DFT results

hexagonal Sc3B4Br (P-6m2) was studied in r2SCAN, where its modulus of rigidity equals 124 GPa and its Young's modulus of elasticity equals 284 GPa.
Ta4W2AuTe (Cmcm) was studied in r2SCAN, where its modulus of rigidity equals 51 GPa and its Young's modulus of elasticity equals 139 GPa.
Within r²SCAN+rVV10, orthorhombic Ti12GeW2O32 (Fmmm) is found to have a modulus of rigidity of 104 GPa and a Young's modulus of elasticity of 268 GPa.
Within r²SCAN+rVV10, orthorhombic ordered MgTe0.75S0.25 (Pmm2) is found to have a modulus of rigidity of 15 GPa and a Young's modulus of elasticity of 40 GPa.
Within r2SCAN, tetragonal Hg2Zn3GeP2Se4 (P-4m2) is found to have a modulus of rigidity of 27 GPa and a Young's modulus of elasticity of 70 GPa.
Within r2SCAN, monoclinic LaTa2VO9 (P2_1) is found to have a modulus of rigidity of 79 GPa and a Young's modulus of elasticity of 197 GPa.
Within r²SCAN+rVV10, Pd2Te3 (R-3m) is found to have a modulus of rigidity of 28 GPa and a Young's modulus of elasticity of 74 GPa.
Within r2SCAN, monoclinic BaSi4O9 (C2/m) is found to have a modulus of rigidity of 34 GPa and a Young's modulus of elasticity of 81 GPa.